First-principles data

formula	space group	method	r2SCAN band gap without spin-orbit coupling [eV]
C7H6N2S3	P21/c	r2SCAN	1.63
triclinic Ga₂₇As₂₆N	No. 1	r2SCAN	0.67
orthorhombic Ba₂NbMoN₅	No. 36	r2SCAN	1.83
monoclinic Ba₂Ca(HPO₄)₂(H₂PO₄)₂	No. 14	r2SCAN	6.30